Simulation summary

crystal, symmetry, theory, remark, net spin moment [μB/atom]
Sr2Cu2O5, P4/mmm, r2SCAN, -, 0.00
TaTeSe, P63mc, rev-vdW-DF2, the magnetic order is undecided, 0.11
CsPbLuF6, C2/m, PBE, -, 0.00
Ti₃Ta₂S₆, "R3̄m, no. 166", r²SCAN+D3, -, 0.00
HfFeSb, "F4̄3m, no. 216", PBE, -, 0.33
(C₆H₈O₂)(Cl₂), "P1̄, no. 2", r²SCAN+D4, -, 0.00
Sr₅Fe₆O₁₈, "R3m, no. 160", r2SCAN, -, 0.34
CsAuTe, "Pmma, no. 51", r2SCAN, -, 0.00
Mn₂Cu, "I4/mmm, no. 139", r2SCAN, -, 0.00
Li₃Ni₈Si₄O₂₀, "P1̄, no. 2", r²SCAN+U, the magnetic order is undecided, 0.31
RbAuI₂, "I4/mcm, no. 140", HSE06, -, 0.00
BaAu2O4, I41/a, PBE, -, 0.00
Ni3Si3Se2S, Pmn21, PBE, -, 0.00
Ba3Lu2Hf3O12, R3, HSE06, -, 0.00
MnTe₂, "Fd3̄m, no. 227", r2SCAN, -, 1.02
Cu, "Fm3̄m, no. 225", r2SCAN, -, 0.00
Eu2Pb, Pnma, r2SCAN, -, 0.00
FeOsO₄, "I4₁md, no. 109", HSE06, -, 0.00
SrNiSi₂O₆, "I4/m, no. 87", r²SCAN+U, -, 0.20
TaGeAs, "I4mm, no. 107", r2SCAN, -, 0.00
CaFe₂Se₄, "I422, no. 97", r2SCAN, -, 0.00
ZrCl3, Immm, r²SCAN+rVV10, -, 0.00
ureyite (NaCrSi₂O₆), -, r²SCAN+rVV10, the magnetic order is undecided, 0.30
ZrTi2Cl6, C2/m, r²SCAN+U+rVV10, -, 0.00